Simulation summary

compound, system, functional, remark, result
"methylated amorphous SiO2 as a model for SiOCH, with 2.8 Si–CH3 nm⁻² and 1.4 OH nm⁻²", "dicobalt hexacarbonyl tert-butylacetylene adsorbed on a full inhibitor layer of (dimethylamino)trimethylsilane (bound by SiMe3(NMe2) + H* → SiC3H9* + C2H7N; 0.7 per nm²), slab cell with a surface area of 1.45 nm²", r2SCAN+rVV10, one patch of a glass that a learned potential made; the slab may have a lower form, shortest distance from the molecule's O to the surface's Si 3.18 Å; height of the precursor Co atom above the topmost heavy atom of the undisturbed layer -0.2 Å; q_Bader of the adsorbed molecule -0.03 e
wurtzite CoO(0001) with 5.7 bridging OH per nm² (a model of cobalt's native oxide), "reaction O-H* + Ru(tmm)(CO)3 → O-Ru(CO)3(tmm·H)* (Ru(tmm)(CO)3 = tricarbonyl(trimethylenemethane)ruthenium) at a full inhibitor layer of butanethiol (bound by BuSH + OH* → C4H9S* + H2O; 5.7 per nm²), less one molecule per cell,, 1.40 nm² cell, gas at 10 Pa", transition-state theory on rev-vdW-DF2//r2SCAN+rVV10, "not checked against measurements; a higher saddle may lie on the way; from a constrained structure, not a true saddle; other bonds change too; this method nearly closes the oxide's gap; with estimated vibrations", "log10(net TOF / s⁻¹) at 150 °C, without competing reactions -36.0; log10(net TOF / s⁻¹) at 250 °C, without competing reactions -29.3; log10(net TOF / s⁻¹) at 350 °C, without competing reactions -25.1"
clean (100) surface of TiN, "reaction Ru(EtCp)(NC4H4) → Ru(EtCp)* + NC4H4* (Ru(EtCp)(NC4H4) = (ethylcyclopentadienyl)(pyrrolyl)ruthenium) at a full inhibitor layer of butanethiol (bound by BuSH → C4H9S* + ½ H2; 5.6 per nm²), less one molecule per cell,, slab cell with a surface area of 1.78 nm²", r2SCAN+rVV10, "not checked against measurements; from a constrained structure, not a true saddle; the reference layer relaxed to a lower form", "TS energy relative to separated reactants 4.03 eV; ΔE‡ (from the adsorbed state) 4.59 eV; E_TS(inhibited) − E_TS(uninhibited), each at its best site 4.57 eV"
amorphous Si3N4 with 4.3 NH2 and 4.3 NH per nm², "reaction C2H2N3* + H2O → triazole + OH* at a full inhibitor layer of 1,2,4-triazole (bound by triazole + NH2* → C2H2N3* + NH3; 3.4 per nm²), 1.16 nm² cell", HSE06-D3(BJ)//r2SCAN+rVV10, r2SCAN+rVV10 missed its lab check on layers' densities and losses; its edge-sharing tetrahedra may be unusually reactive; one patch of a glass that a learned potential made; the slab has a lower form, adsorbed-product state energy with respect to the isolated reactants -1.23 eV; ΔE_r for non-interacting reactants going to non-interacting products -0.15 eV; by-product desorption energy 1.08 eV
bare Mo(110), "reaction ZnEt2 → ZnEt* + Et* (ZnEt2 = diethylzinc) at a full inhibitor layer of butanethiol (bound by BuSH → C4H9S* + ½ H2; 5.9 per nm²), less one molecule per cell,, 1.54 nm² cell", rev-vdW-DF2//r2SCAN+rVV10, not checked against measurements; the top may be a constrained point on the way into the layer, "TS energy relative to separated reactants 0.17 eV; E_TS(inhibited) − E_TS(uninhibited), each at its best site 1.84 eV"
clean Cu(111) surface, "reaction Ru(PhEt)(Et-chd) → Ru(PhEt)* + Et-chd* (Ru(PhEt)(Et-chd) = (1-ethyl-1,4-cyclohexadiene)(ethylbenzene)ruthenium) at a full inhibitor layer of aniline (bound by aniline → C6H6N* + ½ H2; 5.4 per nm²), 1.48 nm² supercell, gas pressure 10 Pa", transition-state theory on rev-vdW-DF2//r2SCAN+rVV10, "not checked against measurements; a surface atom is drawn up, over an unknown barrier; from a constrained structure, not a true saddle; with estimated vibrations", "activation energy of the reaction from the adsorbed state, from the local Arrhenius slope at 250 °C 3.67 eV; log10 of the forward rate constant from the adsorbed state (s⁻¹) at 250 °C -19.5; log10 of the reactive uptake coefficient at 250 °C -33.6"
clean Ru(0001) surface, "reaction Ru(EtCp)2 → C14H17Ru* + H* (by C-H scission; Ru(EtCp)2 = bis(ethylcyclopentadienyl)ruthenium) at a full inhibitor layer of phenylphosphonic acid (bound by PhPO3H2 → PC6H6O3* + ½ H2; 1.9 per nm²), slab cell with a surface area of 1.57 nm²", r2SCAN+rVV10, -, C–H distance between the reacting atoms in the transition state 1.63 Å; H–Ru distance between the reacting atoms in the transition state 1.65 Å; C–Ru distance between the reacting atoms in the transition state 2.25 Å
clean TiN(100) vs. a-SiO2 with 4.1 OH/nm², "initial uptake of trihydrido(trimethylamine)aluminium with no inhibitor, under 10 Pa of precursor", transition-state theory on optB88-vdW//r2SCAN+rVV10 (no better than guessing on published processes), "r2SCAN+rVV10 missed its lab check on sticking probabilities; first steps on ideal surfaces, not a film's selectivity; one patch of a glass that a learned potential made; the limits are for a further step that takes 1 s or no time; the slab has a lower form; this approach missed its lab check on selectivity; uptake on TiN(100) may be too high", lower limit of the base-10 logarithm of the rate of uptake on TiN(100) relative to that on SiO2 at 350 °C -1.3; upper limit of lg(R_TiN(100)/R_SiO2) at T = 350 °C 0.0
amorphous HfO2 with 6.7 OH/nm², "reaction O-H* + HfCpCl3 → O-Hf(C5H5)Cl2* + HCl (HfCpCl3 = trichloro(cyclopentadienyl)hafnium) at a full inhibitor layer of aniline (bound by aniline + OH* → C6H6N* + H2O; 4.2 per nm²), less one molecule per cell,, slab cell with a surface area of 1.19 nm²", HSE06-D3(BJ)//r2SCAN+rVV10, not checked against measurements; one patch of a glass that a learned potential made; other bonds change too, ΔE_r for non-interacting reactants going to non-interacting products 0.29 eV
"hydroxylated wurtzite ZnO(0001), with 5.6 bridging OH per nm²", "reaction C3H9OSi* + H* → C3H10OSi at a full inhibitor layer of (dimethylamino)trimethylsilane (bound by SiMe3(NMe2) + H* → SiC3H9* + C2H7N; 2.8 per nm²), 1.44 nm² cell", transition-state theory on optB88-vdW//r2SCAN+rVV10, r2SCAN+rVV10 missed its lab check on layers' densities and losses; the polar slab has an unscreened field; the saddle may be that of another motion, forward activation energy from the Arrhenius equation at 250 °C 1.41 eV; log10 k_fwd (k_fwd in s⁻¹) at 250 °C -0.3; log10(k_−1/s⁻¹) for the reverse step at 250 °C 9.4
clean W(110) surface, "reaction MoO2(acac)2 → MoO(acac)2* + O* (MoO2(acac)2 = bis(acetylacetonato)dioxomolybdenum) at a full inhibitor layer of aniline (bound by aniline → C6H6N* + ½ H2; 2.7 per nm²), slab cell with a surface area of 1.48 nm²", r2SCAN+rVV10, "not checked against measurements; a higher saddle may lie on the way; from a constrained structure, not a true saddle", "TS energy relative to separated reactants -2.85 eV; ΔE‡ (from the adsorbed state) 0.26 eV; E_TS(inhibited) − E_TS(uninhibited), each at its best site 3.41 eV"
clean Rh(111) surface, "reaction MoO2Cl2 → MoO2Cl* + Cl* at a full inhibitor layer of (dimethylamino)trimethylsilane (bound by SiMe3(NMe2) → SiC5H14N* + ½ H2; 2.0 per nm²), less one molecule per cell,, slab cell with a surface area of 0.99 nm²", r2SCAN+rVV10, not checked against measurements; r2SCAN+rVV10's magnetism here may be an artefact, adsorbed-product state energy with respect to the isolated reactants -3.07 eV
"Si(100)-(2×1), with one H on each dimer atom, carrying the product of Mo(MeCp)(CO)2(NO) → Mo(MeCp)(CO)(NO)* + CO", "reaction MoH(MeCp)(CO)(NO)* + H2 → MoH2(CO)(NO)* + MeCpH, 1.18 nm² cell", HSE06-D3(BJ)//r2SCAN+rVV10, not checked against measurements; other bonds change too, adsorbed-product state energy with respect to the isolated reactants 1.43 eV; by-product desorption energy 1.61 eV
"Cu2O(100) with 5.6 bridging OH per nm² (a model of copper's native oxide), carrying the product of O-H* + MoOCl4 → O-MoOCl3* + HCl", "H2 adsorbed, 1.43 nm² cell", HSE06-D3(BJ)//r2SCAN+rVV10, not checked against measurements; its electronic state is in doubt; the precursor's own reaction is doubtful, "molecular E_ads, negative for exothermic adsorption -0.12 eV"
amorphous Al2O3 with 7.2 OH/nm², "MoCl5 adsorbed on a full inhibitor layer of (dimethylamino)dimethyl(3,3,3-trifluoropropyl)silane (bound by SiMe2(C2H4CF3)(NMe2) + H* → SiC5H10F3* + C2H7N; 1.8 per nm²), slab cell with a surface area of 1.11 nm²", rev-vdW-DF2//r2SCAN+rVV10, not checked against measurements; one patch of a glass that a learned potential made; the slab has a lower form, "molecular E_ads, negative for exothermic adsorption -0.54 eV"
amorphous MoO3 with 4.1 OH per nm² (a model of molybdenum's native oxide), "reaction Hf(NMe2)4 → Hf(NMe2)3* + NMe2* (Hf(NMe2)4 = tetrakis(dimethylamido)hafnium) at a full inhibitor layer of 3-hexyne (bound by hexyne + H* → C6H11*; 2.7 per nm²), 1.46 nm² cell, gas at 10 Pa", transition-state theory on r2SCAN+rVV10, "not checked against measurements; from a constrained structure, not a true saddle; one patch of a glass that a learned potential made; the constraint may raise the top; with estimated vibrations", log10 of the first-order pre-exponential factor for reaction of the adsorbed species in s⁻¹ at 250 °C 9.9
clean tetragonal W2N(001) with a β-Mo2N-type structure, "bis(ethylcyclopentadienyl)ruthenium adsorbed on a full inhibitor layer of (dimethylamino)trimethylsilane (bound by SiMe3(NMe2) → SiC5H14N* + ½ H2; 2.0 per nm²), less one molecule per cell,, slab cell with a surface area of 1.46 nm²", optB88-vdW//r2SCAN+rVV10, not checked against measurements; its electronic state is in doubt; the slab has a lower form, "molecular E_ads, negative for exothermic adsorption -0.89 eV"
product state of O-H* + Ru(EtCp)(NC4H4) → O-Ru(EtCp)* + pyrrole on a-Ta2O5 at 4.7 OH nm⁻², "H2 adsorbed, slab cell with a surface area of 1.27 nm²", ωB97M-V//r2SCAN+rVV10, not checked against measurements; one patch of a glass that a learned potential made; the slab has a lower form, "molecular E_ads, negative for exothermic adsorption -0.45 eV"
(0001)-oriented hexagonal La2O3 with a hydroxyl-terminated surface carrying 10.0 OH sites per nm², "reaction O-H* + Hf(NMe2)4 → O-Hf(NMe2)3* + HNMe2 (Hf(NMe2)4 = tetrakis(dimethylamido)hafnium) at a full inhibitor layer of butanethiol (bound by BuSH + OH* → C4H9S* + H2O; 5.8 per nm²), less one molecule per cell,, slab cell with a surface area of 1.20 nm²", r2SCAN+rVV10, "not checked against measurements; from a constrained structure, not a true saddle; the slab has a lower form; the surface has many forms, and lower ones may exist", "TS energy relative to separated reactants 4.25 eV; ΔE‡ (from the adsorbed state) 4.99 eV; E_TS(inhibited) − E_TS(uninhibited), each at its best site 5.98 eV"
"hydroxylated monoclinic ZrO2(-111), with 4.5 bridging OH per nm²", "reaction [C4H9S]* + Zr(NMe2)4 → NMe2* + [C4H9S]Zr(NMe2)3 (Zr(NMe2)4 = tetrakis(dimethylamido)zirconium) at a full inhibitor layer of butanethiol (bound by BuSH + OH* → C4H9S* + H2O; 3.0 per nm²), 1.33 nm² cell", optB88-vdW//r2SCAN+rVV10, not checked against measurements, ΔE_r for non-interacting reactants going to non-interacting products 0.85 eV
"bare Mo(110) versus hydroxylated rutile SnO2(110), with 4.7 terminal OH and 4.7 bridging OH per nm²", "initial uptake of Mo(CO)6 with no inhibitor, under 10 Pa of precursor", transition-state theory on rev-vdW-DF2//r2SCAN+rVV10 (no better than guessing on published processes), "this method missed its lab check on sticking probabilities; first steps on ideal surfaces, not a film's selectivity; this approach missed its lab check on selectivity; uptake on Mo(110) may be too high", orders of magnitude by which uptake on Mo(110) is faster than on SnO2 at 150 °C 15.5; orders of magnitude by which uptake on Mo(110) is faster than on SnO2 at 250 °C 13.3; orders of magnitude by which uptake on Mo(110) is faster than on SnO2 at 350 °C 11.7
"amorphous WO3 with 4.1 OH per nm² (a model of tungsten's native oxide), carrying the product of O-H* + Ru(cymene)(chd) → O-Ru(chd)(cymene·H)*", "reaction Ru(chd)(cymene·H)* + H2 → Ru(cymene·H)(H2)* + chd, 1.46 nm² cell, gas at 10 Pa", transition-state theory on rev-vdW-DF2//r2SCAN+rVV10, "not checked against measurements; a higher saddle may lie on the way; a lower path may exist; an unconfirmed saddle; from a constrained structure, not a true saddle; one patch of a glass that a learned potential made; with estimated vibrations", "log10(net TOF / s⁻¹) at 150 °C, without competing reactions -10.2; log10(net TOF / s⁻¹) at 250 °C, without competing reactions -7.4; log10(net TOF / s⁻¹) at 350 °C, without competing reactions -5.6; log10(net TOF / s⁻¹) at 450 °C, without competing reactions -4.2"